r2SCAN+rVV10 gives Sr2O(OH)2 (P-3m1) an in-plane electron effective mass m*ab of 0.48 mₑ and an electron effective mass along the c axis of 0.51 mₑ.

r2SCAN+U predicts that Sr2LaWO6 (C2/m) has an effective mass of conduction electrons along a direction inclined 5° to the reciprocal lattice vector a* of 0.84 mₑ and an electron mass transverse to that direction of 1.5 mₑ.

r²SCAN predicts that Rb3Ca(AsO4)2 (C2/m) has an electron effective mass along a direction 3° from [101] of 1.9 mₑ, an electron effective mass along the b axis of 16 mₑ and an electron effective mass along a direction 20° from [10−1] of 18 mₑ.

r2SCAN+rVV10 gives CsRbSnTeS2 (C2/m) an electron effective mass in a direction tilted 19 degrees from the c axis of 0.51 mₑ, an electron effective mass along the b axis of 0.76 mₑ and an effective mass of conduction electrons along a direction inclined 19° to the reciprocal lattice vector a* of 1.9 mₑ.

r²SCAN gives AuOCl (R-3) an in-plane electron effective mass m*ab of 1.6 mₑ and an electron effective mass along the c axis of 0.79 mₑ.

r²SCAN gives CsCO3 (P21/c) an electron effective mass in a direction tilted 4 degrees from the c axis of 10 mₑ, an electron effective mass along the b axis of 14 mₑ and an effective mass of conduction electrons along a direction inclined 4° to the reciprocal lattice vector a* of 41 mₑ.

r2SCAN+rVV10 predicts that ordered Rb0.5K0.5Te (P-62m) has an in-plane electron effective mass m*ab of 15 mₑ and an electron effective mass along the c axis of 0.10 mₑ.

r2SCAN+U gives Li2MnGeO4 (Pmn21) an electron effective mass along a of 0.44 mₑ, an electron effective mass along the c axis of 0.45 mₑ and an electron effective mass along the b axis of 0.48 mₑ.

r2SCAN+U gives BaV4O9 (P2/c) an electron effective mass in a direction tilted 5 degrees from the perpendicular to the ab plane of 32 mₑ and an electron effective mass along the b axis of 42 mₑ.

r2SCAN+rVV10 predicts that C8H12Cl6N6O2Sn (P-1) has an effective mass of electrons at an angle of 3° to the crystallographic b axis of 1.9 mₑ and an electron m* at 2° relative to the a axis of 4.7 mₑ.

r2SCAN+U+rVV10 predicts that CeVBr6 (C2/m) has an effective mass of electrons in the [101] direction of 4.7 mₑ.

r2SCAN+U gives Li2CaMoF8 (I-4) an in-plane electron effective mass m*ab of 6.1 mₑ.